{"compound": "wurtzite Al0.67Sc0.33N alloyed with La at 8.33% of the cation sites", "system": "(0001) film at -2% biaxial strain, one quasi-random Al28Sc16La4N48 cell, uniform polarization reversal through the layered hexagonal structure", "method": "DFT (r2SCAN)", "remark": "not checked against measurements", "activation barrier for ferroelectric switching [meV per formula unit]": 438.0, "energy difference between the reversed and initial states at fixed dopant positions [meV per formula unit]": 11.3, "ferroelectric polarization P_s along c, half of the total reversal 2P_s [μC/cm2]": 116.1}
{"compound": "non-crystalline InGaZnO4", "system": "O atom (bonded to 3 In and 1 Ga; 2.42 Å from the defect) at interstitial H (charge -1; as H on metal; nearest metals In at 1.7 Å, Ga at 2.4 Å, In at 2.6 Å, In at 3.1 Å and In at 3.2 Å)", "method": "DFT (r2SCAN)", "remark": "such values missed their lab check; a learned potential made the glass; usually not the lowest form at this charge; the sign means little, as η is near 1", "¹⁷O C_Q [MHz]": 3.06, "electric field gradient asymmetry parameter": 0.91}
{"compound": "amorphous InGaZnO_x (In/Ga/Zn molar ratio 2/3/1)", "system": "In atom (bonded to 6 O; 2.77 Å from the defect) at interstitial H (charge -1; as a hydroxyl; nearest metals Ga at 2.3 Å, Ga at 2.4 Å, Ga at 2.5 Å, In at 2.5 Å and In at 2.8 Å)", "method": "DFT (r2SCAN)", "remark": "not checked against measurements; a learned potential made the glass; it may ionize in a larger cell; metals trap two of the electrons, and in HSE06 such forms are almost never as stable as charge +1; without the cell's charged background, about 0.2 eV higher per unit of positive charge; with the core hole its sign may differ", "initial-state In 1s binding energy relative to the average for indium in the defect-free film [eV]": -0.12, "defect-induced initial-state shift in the In 1s binding energy of the same atom [eV]": -0.06}
{"compound": "HCOO overlayer on Mo(110)", "system": "1.12 nm² cell", "method": "optB88-vdW//rev-vdW-DF2", "ΔE_f per adsorbate at θ = 11.6 nm⁻² (ref. H2O(g), CH4(g), H2(g)) [eV]": 0.95}
{"compound": "Ga(CH3)3* on clean NiAl(110)", "system": "coverage 1.08 per nm², reacted: split into GaC2H6 (on Ni) and CH3 (on Al and Ni), 1 Ga-C bond opened", "method": "vdW-DF2", "remark": "the same calculation in r2SCAN+rVV10 missed its lab check", "adsorption energy with surface reaction, referenced to the gas-phase molecule (exothermic negative) [eV]": -0.59}
{"compound": "bare, unpassivated (110) RuAl", "system": "surface Al atom (bonded to 6 Ru and 2 Al, and to O of the adsorbate; 0.1 Å above the adsorbate-free surface's top heavy atom) beside intact adsorbed CF3COOH, coverage 1.00 per nm²", "method": "r²SCAN+rVV10", "Al-Ru bond length (min) [angstrom]": 2.53, "longest Al–Ru bond length [angstrom]": 2.68, "d(Al–Al) [angstrom]": 2.95, "r(Al_surf–O_ads) [angstrom]": 1.93}
{"compound": "2H-MoS2 (P63/mmc) substitutionally doped with arsenic to 3.7×10²⁰ cm⁻³ (1% of the sulfur sites)", "system": "bulk layered crystal, periodic array of neutral dopants, at the undoped r2SCAN+rVV10 lattice, no spin-orbit coupling", "method": "TASK on r²SCAN+rVV10 geometries", "remark": "the same calculation in HSE06 missed its lab check; the band edge that is followed isn't the host's outermost in this method", "calculated shift in band-gap energy when the undoped host is given as many holes, balanced by a uniform negative background charge [eV]": 0.003}
{"compound": "bare Ru(0001)", "system": "reaction HfCl4 → HfCl3* + Cl* at a full inhibitor layer of methanethiol (bound by MeSH → CH3S* + ½ H2; 6.3 per nm²), 1.57 nm² cell", "method": "optB88-vdW//r²SCAN+rVV10", "remark": "not checked against measurements; an unconfirmed saddle", "transition-state energy relative to the separated reactants [eV]": -0.29, "transition-state energy relative to the adsorbed state [eV]": 0.59, "change in transition-state energy due to the inhibitor (inhibited − uninhibited, most favorable site on each) [eV]": 1.95}
{"compound": "amorphous InGaZnO_x (In/Ga/Zn molar ratio 3/1/1)", "system": "In atom (bonded to 6 O; 3.94 Å from the defect) at interstitial H (charge +1; as a hydroxyl; nearest metals In at 2.4 Å, In at 2.8 Å, Zn at 2.8 Å, In at 2.8 Å and In at 2.9 Å)", "method": "DFT (r2SCAN)", "remark": "such values missed their lab check, which had only other elements; a learned potential made the glass", "C_Q(¹¹⁵In) [MHz]": -168, "electric field gradient asymmetry parameter": 0.14}
{"compound": "homogeneous gas-phase protolytic reaction between RhH(CO)4 and CH3OH producing Rh(CH3O)(CO)4 and H2", "method": "PW6B95-D3(BJ)//ωB97X-D3(BJ)", "remark": "the same calculation in ωB97M-V missed its lab check on transition metals' reaction enthalpies", "enthalpy of reaction at 298 K [kJ/mol]": 97.2}
{"compound": "gas-phase reaction e + Ru(O)H2 → RuH2⁺ + O + 2e with rearrangement of the fragment ion", "method": "B2GP-PLYP-D3(BJ)//ωB97X-D3(BJ)", "remark": "not checked against measurements", "0 K thermochemical threshold energy [eV]": 12.65}
{"compound": "H3O⁺-assisted Si–N bond scission by HF in water at a corner Si(OH)-NH unit of the silicon nitride cage cluster Si4(NH)6 with its remaining corners capped by H", "system": "3 further explicit waters, etchant at 1 mol/L, its parts already together, direct path with no adduct", "method": "ωB97M-V/SMD//B3LYP-D4", "remark": "this method missed its lab check", "relative Gibbs energy of the pre-reactive complex (25 °C, separated reactants as zero) [kJ/mol]": -28.2, "ΔG(separated reactants → TS, 25 °C) for concerted Si–F formation and Si–N cleavage [kJ/mol]": -16.7, "G_rel of the product complex (25 °C, reference: infinitely separated reactants) [kJ/mol]": -153.5}
{"compound": "3-atom Ir nucleus on a substrate-free MoS2 monolayer with one S vacancy for every 16 top S sites", "system": "lowest form found, unreacted with the surface", "method": "rev-vdW-DF2", "remark": "the same calculation in r2SCAN+rVV10 missed its lab check", "formation energy per metal atom (reference: bulk metal) [eV]": 2.16, "E_bind per atom, free-atom reference (positive = stable) [eV]": 5.55}
{"compound": "otherwise H-covered 4H-SiC(000-1)", "system": "reaction H(g) + SiH2Cl* → SiH2* + HCl(g) (abstraction by a radical) at a surface C atom, a neighbouring C bears H, 0.98 nm² cell", "method": "r²SCAN+rVV10", "zero-point energy correction to the activation barrier from the adsorbed state [eV]": 0.01, "ZPE(TS) − ZPE(separated reactants) [eV]": 0.03, "ZPE contribution to the adsorption energy of the intact reactant [eV]": 0.02, "ZPE correction to the reaction energy from separated reactants to separated products [eV]": 0.08}
{"compound": "SiH4* + Br* → SiH3* + HBr* on the Si-terminated TiSi(210) surface (b < c < a)", "method": "r²SCAN+rVV10//rev-vdW-DF2", "remark": "not checked against measurements", "Δ_rE for separately adsorbed species [eV]": 1.22}
{"compound": "amorphous InGaZnO_x (In/Ga/Zn molar ratio 1/1/4)", "system": "Zn atom (bonded to 4 O and 1 H; to 5 O without the defect; 1.95 Å from the defect) at an O vacancy holding one H (charge +1; as H on metal; the missing O was bonded to 1 In, 1 Ga and 1 Zn; nearest metals In at 1.8 Å, Zn at 2.5 Å, Ga at 2.6 Å, In at 3.2 Å and Zn at 3.4 Å)", "method": "DFT (r2SCAN)", "remark": "not checked against measurements; a learned potential made the glass; without the cell's charged background, about 0.2 eV higher per unit of positive charge; with the core hole its sign may differ", "initial-state Zn 1s binding energy relative to the average for zinc in the defect-free film [eV]": 0.37, "defect-induced initial-state shift in the Zn 1s binding energy of the same atom [eV]": 0.47}
{"compound": "a-Al2O3 (7.2 OH/nm²)", "system": "reaction [C4H9O3P]H* + HfCl4 → [C4H9O3P]HfCl3* + HCl at a full inhibitor layer of butylphosphonic acid (bound by BuPO3H2 + OH* → PC4H10O3* + H2O; 5.4 per nm²), less one molecule per cell,, 1.11 nm² cell, gas at 10 Pa", "method": "transition-state theory on ωB97M-V//r²SCAN+rVV10", "remark": "not checked against measurements; one patch of a glass that a learned potential made; the reference layer relaxed to a lower form; the slab has a lower form; with estimated vibrations", "activation energy for reaction out of the adsorbed state from the Arrhenius equation at 250 °C [eV]": 0.78, "log10 of the rate constant from the adsorbed state in s⁻¹ at 250 °C": 5.6, "log10 of the reactive sticking probability at 250 °C": -2.6}
{"compound": "transition state of the gas-phase reaction Si(CH3)2(N(CH3)2)2 + cyclo[OSiH2OSiH2] → Si(CH3)2(N(CH3)2)(OSiH2OSiH2N(CH3)2)", "system": "singlet path; second reactant: a molecular model of a siloxane ring of two Si; surface modeled: silica", "method": "ωB97X-D3(BJ)", "Si-N distance (breaking bond) [angstrom]": 1.99, "Mayer bond order of the scissile silicon–nitrogen bond": 0.59, "Si-O distance (breaking bond) [angstrom]": 2.25, "Mayer bond order of the scissile silicon–oxygen bond": 0.29, "r(Si–O) for the bond being formed [angstrom]": 1.93, "BO_Mayer(Si–O) of the forming bond": 0.57}
{"compound": "monoclinic (P21/c) HfO2 with Cr on 6.25% of the cation sites and compensating vacancies on 1.56% of the O sites", "system": "stress-free, one quasi-random Hf30Cr2O63 cell", "method": "r²SCAN+rVV10", "remark": "not checked against measurements", "B_VRH [GPa]": 205, "Hill-averaged shear modulus [GPa]": 99}
{"compound": "gas-phase dissociation Ru(Me-amd)(CO)2⁺ → Ru(Me-amd)(CO) + CO⁺", "system": "Me-amd: N,N'-dimethylacetamidinato", "method": "ωB97M-V//ωB97X-D3(BJ)", "remark": "not checked against measurements; a ground state's spin is unsure", "fragmentation energy at 0 K [eV]": 9.29}
{"compound": "wurtzite AlN with Mg on 33.3% of the cation sites and Ta on 16.7% of the cation sites", "system": "stress-free, one quasi-random Al24Mg16Ta8N48 cell, single domain", "method": "hybrid DFT (HSE06)", "remark": "the same calculation in r2SCAN+rVV10 missed its lab check; uncertain, as one strain is very soft; functionals disagree widely", "d33 [pm/V]": 40.1}
{"compound": "Y,Ta-codoped polar orthorhombic HfO2 (Pca2₁) with 6.25% Y and 6.25% Ta on the cation sites", "system": "(001) film at 0% biaxial strain, one quasi-random Hf28Y2Ta2O64 cell, single domain, axis 1 the long one and 3 along the polarization as counted from fluorite", "method": "DFT (LDA)", "remark": "not checked against measurements", "stiffness coefficient C11 [GPa]": 419, "stiffness coefficient C22 [GPa]": 411, "stiffness coefficient C33 [GPa]": 393, "stiffness coefficient C23 [GPa]": 139, "stiffness coefficient C13 [GPa]": 134, "stiffness coefficient C12 [GPa]": 170}
{"compound": "flake-C10 adsorbed on Rh(211)", "system": "flake-C10: two fused rings of six bare carbon atoms", "method": "r²SCAN+rVV10//rev-vdW-DF2", "remark": "the same calculation in rev-vdW-DF2 missed its lab check; the slab's lower magnetic state isn't used", "formation energy with CH4(g) and H2(g) as reference states [eV]": 17.55}
{"compound": "WCl5/m-HfO2(-111) (clean surface)", "system": "coverage 0.76 per nm², intact", "method": "r²SCAN+rVV10", "Q_Bader(adsorbate), net [e]": -0.35, "VL shift upon adsorption [eV]": 0.76, "absolute Hirshfeld spin moment of the adsorbate [μB]": 1.00}
{"compound": "substrate-free Hf0.5Zr0.5O2 film 6 cation layers thick, cut parallel to the (100) plane of the non-polar Pbcn crystal", "system": "indexed on a 4.9 × 5.7 × 5.2 Å cell, Hf and Zr in alternate planes, at -1.5% biaxial strain, bare", "method": "HSE06 on r²SCAN+rVV10 geometries", "remark": "not checked against measurements; it may have no barrier to the lower form; only metastable", "surface energy per unit area (mean of both faces, relative to the equally strained crystal) [J/m^2]": 2.04, "E − E_bulk(monoclinic P21/c, unstrained) [meV per cation]": 709.2, "magnitude of the vacuum-level offset between the two faces [eV]": 0.48}
{"compound": "(Sn_Ga + H) near the a-SiO2/a-InGaZnO4 interface (model 2)", "system": "3.9 Å into the amorphous InGaZnO4 from interface 1", "method": "hybrid DFT (HSE06)", "remark": "one site in one model", "integrated spin density in charge state +2 [μB]": 0.00}
{"compound": "the reaction TaCl5* + AlCl3* → AlCl4* + TaCl4* on Al-terminated Al3Ta(110)", "method": "harmonic transition-state theory on rev-vdW-DF2", "remark": "this method missed its lab check on barriers; close to its periodic image, so may depend on the cell's size; the barrier may be too low, as DFT didn't follow the whole path", "lg(k_f/s⁻¹) at 200 °C, site-normalised, unit coverages": 5.4, "lg(k_f/s⁻¹) at 300 °C, site-normalised, unit coverages": 6.6, "lg(k_f/s⁻¹) at 400 °C, site-normalised, unit coverages": 7.4}
{"compound": "amorphous In-Ga-Zn oxide (In:Ga:Zn = 2:1:3)", "system": "O atom (bonded to 2 In and 2 Zn; 3.03 Å from the defect) at interstitial H (charge -1; as H on metal; nearest metals In at 1.8 Å, In at 2.5 Å, In at 2.9 Å, In at 3.2 Å and Zn at 3.3 Å)", "method": "LAK on r²SCAN geometries", "remark": "such values missed their lab check; a learned potential made the glass; usually not the lowest form at this charge", "¹⁷O C_Q [MHz]": 1.92}
{"compound": "aqueous cleavage of the Si-Si bond of SiH(NH2)2-SiH3 (a cluster model of silicon-rich nitride) by OH⁻", "system": "3 further explicit waters, etchant at 1 mol/L, associative path", "method": "ωB97M-V/SMD//B3LYP-D4", "remark": "this method missed its lab check; the change with temperature is unreliable", "Gibbs free energy of activation ΔG‡ at 80 °C for the greatest climb from the reactants or any previously reached minimum [kJ/mol]": 54.7, "log₁₀(k_TST/s⁻¹) per bond (80 °C, [etchant] = 1 M)": 4.8}
{"compound": "an isolated pair of neutral Ar and Tl atoms", "system": "lowest electronic state found, relative to the separate atoms", "method": "scalar-relativistic r²SCAN", "remark": "not checked against measurements; lacks spin-orbit coupling, which matters here", "interatomic potential energy U(r) at r = 1.6 Å [eV]": 18.50, "interatomic potential energy U(r) at r = 1.8 Å [eV]": 9.198, "interatomic potential energy U(r) at r = 2 Å [eV]": 4.600, "interatomic potential energy U(r) at r = 2.2 Å [eV]": 2.281, "interatomic potential energy U(r) at r = 2.4 Å [eV]": 1.100, "interatomic potential energy U(r) at r = 2.6 Å [eV]": 0.503}
{"compound": "gaseous Zr(OH)", "system": "name: hydroxozirconium", "method": "CCSD(T)//ωB97X-D3(BJ)", "remark": "not checked against measurements", "vertical ionization potential [eV]": 6.37, "adiabatic ionisation energy [eV]": 6.35, "EA_vert [eV]": 0.31, "EA_ad [eV]": 0.43}
{"compound": "a shorted capacitor of wurtzite Al0.67Sc0.33N (0001) between Al(111) electrodes", "system": "8 cation planes thick, ordered alloy with zigzag chains of the rarer cation, fcc Al strained to fit the film, abrupt single-domain model, with 1/3 H added for each outermost cation at its top interface, polarized away from the top interface", "method": "PBEsol with a finer k-mesh on r²SCAN+rVV10 geometries", "remark": "the same calculation in HSE06 missed its lab check; an electrode reconstructed", "n-type Schottky barrier with polarisation pointing away from the interface [eV]": 0.71, "E_C − E_F at the interface that the polarisation points towards [eV]": 0.87, "Schottky barrier for holes Φ_Bp (P away from the contact) [eV]": 2.16, "p-type Schottky barrier with polarisation pointing towards the interface [eV]": 2.00}